First-principles data

DFT-r2SCAN run on wurtzite gallium(III) nitride, N_Ga, charge +2, Cs symmetry, local vibrational mode: the 7th highest of 7, mostly of atoms other than the defect's N, in a phonon gap (remark: its lab check passed, but had no case like this) finished: harmonic wavenumber shift Δν for ¹⁵N-for-¹⁴N substitution at the defect's nitrogen atom = -1.4 cm^-1
DFT-r2SCAN run on 4H-SiC (P63mc), N on C's site next to interstitial H, 4H polytype, charge 0, Cs symmetry, local vibrational mode: the 3rd highest of 4 finished: deuterium isotopic shift Δν in the harmonic approximation (D substituted for the defect H) = -338.4 cm^-1, ratio of harmonic wavenumbers before and after replacing the H atom in the defect with deuterium = 1.341
DFT-r2SCAN run on HfO2 (Pca21), interstitial H next to interstitial O, charge +1, at a 3-fold site of O, C1 symmetry, local vibrational mode: the 3rd highest of 4, a bend or wag of H across its bond to O (remark: the structure may be metastable in r2SCAN) finished: Δω_harm (¹⁶O → ¹⁸O at an O site 0.97 Å from the defect H) = -2.9 cm^-1
DFT-r2SCAN run on diamond cubic silicon, Fᵢ-C_Si pair, charge -1, Cs but nearly C2v symmetry, local vibrational mode: the 3rd highest of 3 (remark: less sure, as it changed much in a smaller cell) finished: harmonic vibrational frequency shift on substituting ¹³C for the defect's ¹²C = -13.0 cm^-1